DFT results

* pristine Mo(110), surface Mo atom (bonded to 10 Mo, and to C of the adsorbate; 0.1 Å above the adsorbate-free surface's top heavy atom) beside intact adsorbed HCHO, θ = 0.89 nm⁻²: PBEsol ΔSCF on r2SCAN+rVV10 geometries core-level Mo 3d5/2 binding energy (from the Fermi level, calibrated to one measured line) 227.76 eV, core-level Mo 3d5/2 binding-energy shift (relative to the substrate's own line) -0.14 eV